Calculated properties

Compound, Space group, Method, Conduction-band effective mass [m₀]
sodium chromate, Cmcm, DFT (r2SCAN), 4.30
RbPtPaTe3 (rubidium platinum protactinium telluride), Cmcm, r2SCAN+rVV10, 18.00
BaAuO2 (barium gold oxide), C2/m, DFT (r2SCAN), 1.70
Rb2UBr2Cl4, C2/m, r2SCAN+U, 14.00
Na2Li2CeO4, C2/m, DFT (r2SCAN), 22.00
C7H17Cl3NOTa, P-1, r2SCAN+rVV10, 10.00
CsRbKH3, P21/m, r2SCAN+rVV10, 0.59
SrVH2O, I4/mcm, DFT (r2SCAN), 2.10
Ba3Mn2NbO9 (barium manganese niobium oxide), C2/m, r2SCAN+U, 1.10
Fr-Li-Bi compound FrLi2Bi, Pmmn, r2SCAN+rVV10, 0.14
BaTiGeO5, C2/c, DFT (r2SCAN), 1.60
Sr2V(BO3)2, R-3m, r2SCAN+U, 0.55
2H delafossite cuprous chromite, -, r2SCAN+U, 1.20
C3H11N11O3, P-1, r2SCAN+rVV10, 19.00
Ge(TeO3)2, P2_1/c, DFT (r2SCAN), 1.70
α-BaSn(PO4)2, -, DFT (r2SCAN), 0.67
In2O(TeO3)2, C2/c, DFT (r2SCAN), 1.30
Ba3Sc2F12, P4/mbm, DFT (r2SCAN), 14.00
DyWO4Br, P-1, DFT (r2SCAN), 1.70
OsBr2Cl2, Cmmm, r2SCAN+rVV10, 2.90
Mg14ZnFeO16, P4/mmm, r2SCAN+U, 0.44
TlAuSe (thallium gold selenide), Pmma, r2SCAN+rVV10, 0.15
Rb2KAgO (rubidium potassium silver oxide), P4/mmm, r2SCAN+rVV10, 0.37
K2Ag2CaCl6 (potassium silver calcium chloride), C2/m, r2SCAN+rVV10, 0.52